HSE predicts that a W substitutional on Ga (W_Ga) in GaAs (gallium arsenide) (charge 0, spin 1/2, about D2d symmetry) (remark: the ground state is unsure) has a net spin on all the As atoms of 0.04 electrons, a net spin on all the Ga atoms of 0.13 electrons and a net spin on all the W atoms of 0.83 electrons.